DFT results

Task: estimate the HSE06 result for ordered In0.5Al0.5As0.5P0.25Sb0.25 [Cm].
Answer: average nearest-neighbor distance around As (CN = 4) 2.553 Å